Calculated properties

Calculations on a neutral P-on-In antisite in wurtzite indium phosphide (#186) (36 atoms per supercell) with DFT-PBEsol yield a mean radial displacement of the defect's first coordination shell (positive outward) of -0.157 angstrom and a largest host-atom relaxation distance of 0.227 angstrom.